First-principles data

crystal; space group; system; theory; remark; result
monoclinic AgInTeSe; No. 9; In-site vacancy (VIn); r2SCAN+rVV10 with HSE06 band edges; -; "donor level (+1/0) above Ev 0.25 eV; donor level (+1/0) below Ec 0.67 eV"
orthorhombic Bi2InS4; No. 55; (100)-oriented surface, outermost layer S, subsurface S and Bi; r2SCAN; -; work function 4.43 eV
tetragonal Ag2BeSnSe4; No. 82; Al at the Be position (AlBe); DD-RSH-CAM; -; "donor level (+1/0) above Ev 1.75 eV; donor level (+1/0) below Ec 0.02 eV"
cubic ordered Cd0.75Zn0.25S; No. 215; S on the Cd site (SCd); HSE06; -; "donor level (+1/0) above Ev 0.80 eV; donor level (+1/0) below Ec 1.53 eV; acceptor level (0/−1) above Ev 1.88 eV; acceptor level (0/−1) below Ec 0.45 eV; double acceptor level (−1/−2) above Ev 1.91 eV; double acceptor level (−1/−2) below Ec 0.42 eV"
A15 Zr3Sn; -; (100)-oriented surface, outermost layer Zr, subsurface Zr2Sn; r2SCAN; -; work function 3.24 eV
4H-SiC; -; migration of the Ge_Si–V_Si pair, q=0, unpaired electrons: 2; HSE06; -; migration barrier at least along [2 1 0] 5.23 eV
orthorhombic SrNi2Fe(PO4)3; No. 74; (010)-oriented surface, outermost layer a half-occupied layer of O, subsurface a half-occupied layer of SrPO2, a half-occupied layer of O and NiO2, from the bulk band edges; r2SCAN+U; -; VBM depth below vacuum 7.63 eV
Cu3AsSe2S2; C2; (100) surface, ending in half a plane of Cu over SeS; r2SCAN; -; γ_surf 0.44 J m⁻²
orthorhombic ScMnSi2; No. 55; dilute-limit P incorporation; r2SCAN; "it replaces Si; with a chemical potential of -0.14 eV for the replaced atom"; solution energy referenced to the solute's elemental chemical potential -1.15 eV
tetragonal Sr3YMg4; No. 123; (001)-oriented surface, outermost layer Sr, subsurface Mg; r2SCAN; -; work function 2.65 eV
Nb2S9; P-1; F on S's site, site 2i at 0.4 0.09 0.21; r2SCAN+rVV10 with HSE06 band edges; -; FWHM at 300 K of the luminescence from electron capture by a centre of charge 0 0.26 eV
monoclinic BaYAgSe3; No. 11; (100)-oriented surface, outermost layer Ag, subsurface Se; r2SCAN+rVV10; -; mean in-plane tensile surface stress 0.6 N/m
corundum Al2O3; -; migration of the N_O–V_O pair, q=+1; CCSD(T) embedded in RPA+; this method missed its lab check; ΔEm for three-dimensional migration 2.74 eV
tetragonal MnPd7P2; No. 139; (103)-oriented surface, outermost layer a half-occupied layer of Pd, subsurface Pd and Pd; r2SCAN; -; mean in-plane tensile surface stress 1.3 N/m
triclinic NaSCN·2H2O; No. 2; -; r2SCAN+rVV10; -; "monolayer thickness excluding van der Waals radii 4.65 Å; bulk interlayer spacing 5.96 Å; shortest interlayer contact 1.88 Å"
tetragonal Ta2Se; No. 129; neutral Se-site vacancy (VSe), Se-rich; r2SCAN+rVV10; -; "formation energy of the unrelaxed defect 2.93 eV; net magnetic moment change Δμ 0.0 Bohr magnetons"
Sr3AlSb3; Cmce; Li on Sr's site, site 8f at 0 0.19 0.15, in the growth that favours it most; r2SCAN+rVV10 with HSE06 band edges; -; "formation energy in the 0 charge state with the Fermi level at the valence band maximum 1.29 eV; formation energy in the -1 charge state with the Fermi level at the valence band maximum 1.32 eV"
monoclinic RhAs2; No. 14; neutral As-site vacancy (VAs), Wyckoff position 4e at (0.34, 0.63, 0.13), As-rich limit; r2SCAN; -; formation energy 3.06 eV
monoclinic Sr2P2Se6; No. 14; neutral Se-site vacancy (VSe), Wyckoff position 4e at (0.37, 0.0, 0.77), Se-rich limit; r2SCAN+rVV10; -; formation energy 1.21 eV
Ti2InC MAX phase; -; (10-11)-oriented surface, outermost layer Ti, subsurface C and, on the other side, outermost layer In, subsurface Ti and C; r2SCAN; -; "mean E_surf 2.03 J m⁻²; mean surface stress (fxx + fyy)/2 (tension positive) 1.8 N/m"
Ru2NbAl; Fm-3m; neutral Nb vacancy, Nb-rich; r2SCAN; ends as Ru on Nb's site beside a vacancy of Ru; formation energy of the unrelaxed defect 5.61 eV
monoclinic Sb3O4F; No. 14; F-site vacancy (VF); r2SCAN with HSE06 band edges; -; "unpaired-spin count for q = +1 0.00; unpaired-spin count for q = 0 1; unpaired-spin count for q = -1 0.00"
LaPdxNi1−xGe2 (x = 0.25); No. 63; randomly mixed alloy; r2SCAN; -; "mean separation between nearest-neighbor palladium and germanium atoms 2.52 Å; mean separation between nearest-neighbor nickel and germanium atoms 2.41 Å"
monoclinic ZnIn2TeS3; No. 10; -; r2SCAN+rVV10; -; formation energy from the elements -0.71 eV atom⁻¹